Calculations on [In(OH)(H2O)5]2+ in water (octahedral, singlet) with B3LYP-D4/C-PCM with no outer waters yield an In–O(hydroxo) bond length of 2.044 Å, a length of the shortest In–OH₂ bond of 2.224 Å and a longest In–O(H2O) bond of 2.253 Å.